Computed values

Crystal	Symmetry	System	Theory	Remark	Result
Sr2Ag2ZrSe2S3	C2/m	-	HSE06	-	crystal density 5.144 g/cm3; mean nearest-neighbour distance 2.669 Å; unit-cell edge length a 13.20 Å; unit-cell edge length b 3.923 Å; cell parameter along the c axis 10.53 Å; lattice parameter β (conventional cell) 119.2 deg
Rb2Na3Br5	C2/m	(010) surface plane, 4.5 Å film	LDA	doubtful: it includes the strain energy of another functional's geometry	E_surf 0.3 J/m²
Ti4MnIr	-	(110)-oriented film, about 8 Å thick, with Pt for the outermost Ir	HSE06	-	E_vac − EF 4.3 eV
Sc2InN	P6_3/mmc	(10-10) surface plane, 14.0 Å film	PBEsol	-	electronic density of states near the Fermi level (within about 0.2 eV) 0.689 states/eV per atom
Mg3ScPt12	P4/mmm	V_Pt[0] (site 3 of 5), 32-atom cell	HSE06	-	electronic density of states near the Fermi level (within about 0.4 eV) 0.610 states/eV per atom
Pt5Pd4	Immm	(010) surface plane, 8.3 Å film	r²SCAN	-	mean nearest-neighbour distance 2.692 Å; vertical distance between the film's topmost and bottommost nuclei 6.986 Å; shortest interatomic distance 2.685 Å
HfZrCl4Br4	P2	-	HSE06+D3(BJ)	-	E_mix (ref. HfCl2Br2 and ZrCl2Br2, both P2/c) -0.117 meV atom⁻¹
Ca4Au5In	P4/mmm	-	optPBE-vdW	-	electronic density of states near the Fermi level (within about 0.4 eV) 0.543 states/eV per atom
Cs2PbZn2S4	C2/m	(010) surface plane, 6.1 Å film	PBEsol	-	electron affinity (EA) 1.4 eV
Co2ZnAl3	P4/mmm	(101) surface plane, 10.9 Å film	N12	-	calculated electronic band gap 0.0 eV
SrNb5O8	P4/m	Zr_Nb (4-fold site), 1 in 10	PBEsol	-	substitutional energy 0.0 eV
Zr2Co3Si4	Cmce	(110) surface plane, 9.6 Å film	PET-OMat-S (machine-learned potential)	-	E_surf 2.1 J/m²
SrHOI	P63mc	(11-20) surface, 10.5 Å film	PBEsol	-	electron affinity (EA) 2.0 eV
Hf6Zn7	R-3m	(10-11) surface plane, 4.4 Å film	r²SCAN	-	E_vac − EF 3.6 eV
In5N4P	R3m	(11-20) surface, 7.2 Å film	PBEsol	-	electron affinity (EA) 4.7 eV
AlHfNbO6	P4_2nm	(100) surface plane, 9.3 Å film	HISS+SOC	-	calculated smallest direct gap 5.073 eV